1. H-terminated Si(110) except at the reaction site, reaction NH3(g) → NH2* + H* (dissociative adsorption) at two bonded surface atoms (bare Si and bare Si), lateral cell area of 1.25 nm²: r²SCAN+rVV10 (remark: not checked against measurements) ΔE_ads before reaction (negative if bound) -1.57 eV, product energy referenced to the separated reactants -2.51 eV
2. low-cristobalite SiO2(101) carrying 4.9 single (Q³) SiOH groups per 100 Å², reaction O-Si(OEt)3* + H → O-Si(OEt)2(OCHMe)* + H2 (hydrogen abstraction by a radical; following O-H* + Si(OEt)4 → O-Si(OEt)3* + EtOH; the grafted Si is bonded to one O of the surface), lateral cell size 1.63 nm²: HSE06-D3(BJ)//r²SCAN+rVV10 with a CCSD(T) cluster correction (remark: not checked against measurements; no other adsorption site was searched) pre-reaction adsorption energy (negative = energetically favorable) 0.06 eV
3. clean m-HfO2(-111), etch step HF(g) → F (on 1 Hf) + H (on 1 O) (HF splitting its H-F bond, starting over Hf and O), A = 1.31 nm² per surface cell: r²SCAN+rVV10 (remark: not checked against measurements) adsorption energy of the reactant in the initial state, negative when bound -0.40 eV, energy of reaction, separated reactants to product -2.23 eV
4. hydroxylated m-ZrO2(001) (7.5 bridging OH nm⁻²), reaction O-H* + Zr(NEtMe)4 → O-Zr(NEtMe)3* + HNEtMe (first ligand exchange), lateral cell area of 1.07 nm²: r²SCAN+rVV10 (remark: not checked against measurements) ΔE_ads before reaction (negative if bound) -2.34 eV, E_rxn (separated products vs. separated reactants) -1.57 eV, reaction energy at the most stable site found, from separated reactants to separated products -2.77 eV, reaction energy from separated reactants to adsorbed products, before desorption -2.59 eV, E_des (product) 1.02 eV